Calculated properties

Task: estimate the HSE06 result for Hf3S4Se2 (No. 164).
Answer: calculated band-gap energy 0.78 eV

Q: What does GW (G0W0 from PBE) give for Mg2N2Sr (No. 99) (uniaxial strain ∥ [100]: -1%)?
A: The calculated band-gap energy is 1.92 eV.

Task: estimate the HSE06 result for GeSiSn2 (No. 115).
Answer: calculated band-gap energy 0.60 eV

Task: estimate the MS2 result for LiBC (P63/mmc).
Answer: calculated band-gap energy 1.16 eV